DFT results

formula, symmetry, method, magnetization M [μB per atom]
BiHfIrO6, P-31c, DFT-r2SCAN, 0.22
Ba3Fe2AlO9, "P-3m1, no. 164", r2SCAN+U, 0.59
YbBi2O4Br, "P4/mmm, no. 123", DFT-r2SCAN, 0.00
MgRu2Sn, "P4/mmm, no. 123", DFT-r2SCAN, 0.10